Computed values

Task: estimate the DFT-r2SCAN result for the (301) surface of LiRuO2 [Pnnm] (ending in half a plane of LiRuO2 over LiRuO2).
Answer: workfunction 4.0 eV

Q: What does DFT-HSE06 give for a (001) slab of tetragonal ordered Ba₀.₇₅Sr₀.₂₅S [P4/mmm, No. 123] (outermost layer SrS, subsurface BaS, from the bulk band edges)?
A: The VBM depth below vacuum is 5.5 eV.

Q: What does r2SCAN with HSE06 band edges give for a Pb-for-Bi substitution (Pb_Bi) in monoclinic Ba₂Bi₂O₅ [P2₁/c, No. 14] (growth conditions most conducive to defect formation)?
A: The defect formation enthalpy with the Fermi energy at midgap is 0.15 eV.

Q: What does DFT-r2SCAN give for a (111) slab of cubic Ca₆NbO₈ [Fm3̄m, No. 225] (outermost layer half a plane of Ca, subsurface O)?
A: The Ca surface-atom displacement along the outward normal, referenced to the slab center is -0.12 angstrom.

Q: What does DD-RSH-CAM give for Si on C's site in B4C [Cm] (site 2a at 0.2 0 0.99) (remark: further charges may be stable)?
A: The (0/-2) transition level above the valence band is 4.01 eV and the (0/-2) transition level below the conduction band is 0.02 eV.

Task: estimate the DFT-r2SCAN result for a Ca–Mg defect pair (Ca_Al–Mg_Al) in aluminum nitride (AlN).
Answer: pairing energy ((Ca_Al–Mg_Al) (q = +1) from Ca_Al (q = +1) + Mg_Al (q = 0), energy cost of separating the pair) 0.32 eV, pairing energy ((Ca_Al–Mg_Al) (q = 0) from Ca_Al (q = 0) + Mg_Al (q = 0), energy cost of separating the pair) 0.45 eV, pairing energy ((Ca_Al–Mg_Al) (q = -1) from Ca_Al (q = 0) + Mg_Al (q = -1), energy cost of separating the pair) 0.26 eV and pairing energy ((Ca_Al–Mg_Al) (q = -2) from Ca_Al (q = -1) + Mg_Al (q = -1), energy cost of separating the pair) -0.60 eV

Task: estimate the r2SCAN+U result for a randomly substituted solid solution of Ni₀.₇₅Co₀.₂₅TiO₃ [R3̄, No. 148].
Answer: formation energy -2.5 eV atom⁻¹

Q: What does DFT-r2SCAN give for a P–Ti defect pair (P_Si–Ti_Hf) in zircon-type hafnium silicate (remark: P_Si–Ti_Hf(-5) may not be converged; some electrons of P_Si(-3) may be the host's own)?
A: The pairing energy ((P_Si–Ti_Hf) (q = -5) from P_Si (q = -3) + Ti_Hf (q = -2), energy cost of separating the pair) is -0.67 eV.